Computed values

1. LaGa3Al (I4mm), (100) surface, 9.0 Å film: DFT (LDA) (remark: doubtful: it includes the strain energy of another functional's geometry) specific surface energy 0.81 J m-2
2. orthorhombic IrLaCa₂ (Pnma, orthorhombic), (1 0 0) facet, 3.8 Å film: DFT-PBEsol specific surface energy 0.71 J m-2
3. hexagonal InPt₂Ba (P6₃/mmc, hexagonal), (101̄0) facet, 4.0 Å film: DFT-PBEsol specific surface energy 1.08 J m-2
4. tetragonal GaIn₄AsSb₄ (I4̄m2, tetragonal), (1 0 0) facet, 9.0 Å film: SevenNet-l3i5 (machine-learned potential) specific surface energy 0.31 J m-2
5. rhombohedral Hg₃CdSe₂Te₂ (R3m, rhombohedral), (112̄0) facet, 11.2 Å film: HSE12 (remark: doubtful: it includes the strain energy of another functional's geometry) specific surface energy 0.16 J m-2
6. orthorhombic Zn₆AgPt₅ (Cmmm, orthorhombic), (0 1 0) facet, 6.0 Å film: r2SCAN+SOC (remark: doubtful: it includes the strain energy of another functional's geometry) specific surface energy 1.65 J m-2
7. orthorhombic Pb₂O₃ (Pnma, orthorhombic), (0 0 1) facet, 8.8 Å film: DFT-HSE06 specific surface energy 0.56 J m-2
8. cubic Zr₂C, (0 0 1) facet, 9.3 Å film: DFT-PBEsol specific surface energy 1.94 J m-2
9. orthorhombic SnPd₅Mg₆ (Immm, orthorhombic), (0 0 1) facet, 13.3 Å film: r2SCAN+D3(BJ)-ATM specific surface energy 1.39 J m-2
10. monoclinic ReTl₂Cl₂Br₄ (C2/m, monoclinic), (1 1 0) facet, 5.7 Å film: DFT-HSE06 (remark: not the ground state) specific surface energy 0.03 J m-2
11. tetragonal NiRhLaSi₂ (I4̄m2, tetragonal), (1 0 0) facet, 8.1 Å film: MACE-MPA-0 (machine-learned potential) specific surface energy 1.26 J m-2
12. monoclinic Al₂Cu₄Sr₃ (C2/m, monoclinic), (1 1 0) facet, 12.0 Å film: DFT-PBEsol specific surface energy 1.01 J m-2